First-principles data

formula & symmetry & method & remark & net magnetic moment [μB/atom] \\
\hline
LiVMo2Se6 & P63/mcm & r2SCAN & - & 0.00 \\
W$_{2}$MoReC$_{4}$ & Amm2 & r2SCAN & - & 0.00 \\
GeSb$_{4}$S$_{7}$ & P$\bar{3}$m1 & HSE06+D3 & - & 0.00 \\
Ga$_{6}$Ge$_{4}$O$_{15}$ & P3 & r2SCAN & - & 0.00 \\
Ca$_{3}$LaHfTaO$_{9}$ & P2$_{1}$/c & r2SCAN & - & 0.00 \\
CoNi$_{6}$Zn & Fm$\bar{3}$m & r2SCAN & - & 0.72 \\
Zn3Sn & Fm-3m & r2SCAN & - & 0.00 \\
Ga$_{2}$GeAs$_{2}$ & R3m & r2SCAN & - & 0.00 \\
SrYTiN$_{3}$ & C2/c & r2SCAN & - & 0.00 \\
MoReGe$_{3}$As & Cm & r2SCAN & - & 0.00 \\
LiBeCr(PO$_{4}$)$_{2}$ & P3 & r2SCAN+U & the magnetic order is undecided & 0.23 \\
ZrNbSe$_{2}$ & P$\bar{6}$m2 & r2SCAN & - & 0.00 \\